Task: estimate the r²SCAN result for Ba substituting for La (14-fold site) in La5AgPb3 (P63/mcm) (1 in 20).
Answer: substitution energy 0.30 eV

Q: What does HSE06+D3(BJ) give for a neutral vanadium self-interstitial in PtV2Se6 (C2/m) (27-site supercell)?
A: The near-Fermi-level density of states (DOS, window half-width ≈ 0.4 eV) is 0.171 states/eV per atom, the degree of spin polarisation around E_F is 45.20 %, the total spin magnetic moment of the cell is 11.38 μB and the maximum site-projected spin moment is 1.896 μB.

Q: What does DFT-LDA give for the (10-10) surface of Sc6MnAs2 (P-62m) (18.7 Å film)?
A: The electron work function is 3.17 eV.

Task: estimate the GGA-PBEsol result for Fe2Co3Ni2 (R3m).
Answer: near-Fermi-level density of states (DOS, window half-width ≈ 0.4 eV) 1.194 states/eV per atom, degree of spin polarisation around E_F -39.69 % and maximum site-projected spin moment 2.413 μB

Task: estimate the r²SCAN result for Ge_Sb in CsNaCd2Sb2 (P-3m1) (sublattice concentration 1/8).
Answer: lattice constant a 4.854 Å, c-axis length 9.543 Å, mean distance between the dopant and its 3 nearest neighbours 2.669 Å and atomic volume change ΔΩ/Ω_0 -1.273 %

Q: What does HSE give for SbP5 (P21/m) (remark: doubtful: it includes the strain energy of another functional's geometry)?
A: The E_f is 0.11 eV per atom.

Q: What does r²SCAN give for CoCu4NiAl6 (P2/m)?
A: The mean Co–neighbor distance (8 nearest neighbors) is 2.480 Å and the mean Cu–neighbor distance (8 nearest neighbors) is 2.538 Å.

Q: What does r²SCAN+D4 give for the Al5P2As3 (100) surface (C2) (8.8 Å thick film)?
A: The surface energy per unit area is 1.78 J/m2.

Q: What does vdW-DF-cx give for Mg2Ga4SnGeN8 (Amm2) (remark: doubtful: it includes the strain energy of another functional's geometry)?
A: The E_f is -0.62 eV per atom.

Task: estimate the GGA-PBEsol result for MoNi2Si3 (R3m).
Answer: lowest ω_opt(Γ) (< 0 if imaginary) 122.7 cm-1

Task: estimate the GGA-PBEsol result for neutral V_Si (site 1 of 3) in Ca2Rh3AlSi4 (P-4m2) (30-site supercell).
Answer: near-Fermi-level density of states (DOS, window half-width ≈ 0.4 eV) 0.494 states/eV per atom

Q: What does r²SCAN give for I_Br in InSb2O4Br (P4/mmm) (sublattice concentration 1/4)?
A: The substitution energy is 0.75 eV.

Q: What does HSE give for neutral V_Sb (site 5 of 5) in In6GaAs2Sb5 (Cm) (42-atom simulation cell, with respect to the elemental phases) (remark: doubtful: it includes the strain energy of another functional's geometry)?
A: The defect formation energy is 2.67 eV.

Task: estimate the r²SCAN+SOC result for P_S (next to 3 Al and 1 Zn) in ZnAl5S8 (F-43m) (sublattice concentration 1/32) (remark: doubtful).
Answer: substitution energy 0.44 eV

Q: What does r²SCAN give for neutral Zn_i in Hg2Zn3S3Se2 (R3m) (40-site supercell)?
A: The largest host-atom relaxation distance is 0.177 Å.

Q: What does HSE12s give for KNaLaNbO5 (P4/nmm)?
A: The calculated largest E_g near the Fermi energy is 5.294 eV and the calculated occupied-unoccupied gap is 5.294 eV.